Calculated properties

When a Ni_{Au} center in Au₂Ag₇ (space group No. 162) (16.7% Ni) is calculated with MGGAC (remark: doubtful), the density of states within about 0.4 eV of the Fermi energy is 0.284 states/eV per atom.
We ran HSE06 on a Cd_{Al} center (12-fold site) in Co₅Al₆ (space group No. 12) (1 in 18) and found that its density of states within about 0.4 eV of the Fermi energy is 0.261 states/eV per atom.
We ran LDA on Ni2CuIn2 (space group P-3m1) and found that its density of states within about 0.4 eV of the Fermi energy is 0.598 states/eV per atom.
We ran PBEsol on a Si_{Sb} center in Y₂Sb (space group No. 139) (1 in 10) and found that its density of states within about 0.4 eV of the Fermi energy is 1.037 states/eV per atom.